Computed values

## wurtzite gallium mononitride in P6_3mc, hexagonal, Be on the Ga site adjacent to P on the N site, charge 0, spin 1/2, about Cs symmetry, nucleus: Be with 3 N at 1.73 to 1.74 Å and 1 P at 2.25 Å, part of the defect, 2.25 Å from the atom with the most spin
PBEsol on HSE06 geometries results
isotropic ⁹Be hyperfine coupling a: 1.77 MHz
axial ⁹Be hyperfine coupling b (A∥ = a + 2b): -1.12 MHz
quadrupole coupling eQVzz/h of ⁹Be: 1.38 MHz
net spin on the atom (in its Voronoi cell): 0.056 electrons